DFT results

crystal & functional & initial-state In-N bond length for the ligand that is lost [angstrom] & total Mayer-Wiberg bond order to the leaving ligand & relaxed force constant (1/compliance constant) of the scissile bond [N/m] & Σq_Bader over the atoms of the leaving ligand, reactant state [e] & electronic dissociation energy to frozen fragments [kJ/mol] \\
\hline
gas-phase reaction In(NCO)3 → In(NCO)2 + NCO & PBE0-D3(BJ) & 2.000 & 0.76 & 270 & -0.61 & 359 \\
gas-phase reaction InMe3(NHMe2) → InMe3 + HNMe2 & PBE0-D3(BJ) & 2.414 & 0.32 & 60 & 0.10 & 90 \\
gas-phase reaction InH2(NMe2) → InH2 + NMe2 & PBE0-D3(BJ) & 2.019 & 0.99 & 294 & -0.53 & 272 \\